With HSE06 hybrid DFT, we obtain for Li4Ge4As3P (R3m, rhombohedral) (remark: doubtful: the cell and its end members may not have kept one structure) an energy of mixing from LiGeP and LiGeAs in the R3m structure of 3.060 meV/atom.